Calculated properties

a single Co adatom on Mo(110) with Cr in a quarter of its top layer was studied in DFT-PBEsol (remark: functionals disagree on its spin; the added element's arrangement is assumed), where its shortest distance to an Mo atom at the transition state of the lowest-barrier hop equals 2.26 Å, its perpendicular height at the transition state for the most favourable hop, referenced to the clean surface's highest atom equals 1.75 Å, its Bader partial charge at the lowest-barrier hop's transition state equals -0.30 e and its absolute value of the Hirshfeld-projected spin moment on the adatom, easiest-hop TS equals 1.13 μ_B. Within rev-vdW-DF2, an adsorbed B monomer on the clean (001) surface of beta-Mo2N is found to have a minimum adatom–Mo distance in the ground-state adsorption geometry of 2.14 Å, an adatom height at the lowest-energy site, relative to the outermost atom of the clean surface of 0.31 Å, a QTAIM (Bader) charge at the minimum-energy site of -0.78 e and an abs(m_s) of the adatom from Hirshfeld partitioning, lowest-energy adsorption site of 0.00 μ_B.